stannite-type Cu2CdSiTe4 by HSE06 → calculated band-gap energy 1.29 eV
SiSe (Pnma) by HSE06 → calculated band-gap energy 0.41 eV
YNi2Ga5 (Immm) by r2SCAN → calculated band-gap energy 0.00 eV
Zn2SiO4 (I-42d) by DD-r²SCANH with spin-orbit coupling → calculated band-gap energy 6.42 eV [measured: Zn2SiO4 (willemite, R-3): band gap 5.4 eV]